Simulation summary

Crystal & Functional & Elastic constant (C11) [GPa] & Elastic constant (C12) [GPa] & Elastic constant (C13) [GPa] & Elastic constant (C22) [GPa] & Elastic constant (C23) [GPa] & Elastic constant (C33) [GPa] \\
\hline
diaspore (aluminum oxyhydroxide) & r2SCAN & 343 & 95.3 & 70.8 & 401 & 46.0 & 256 \\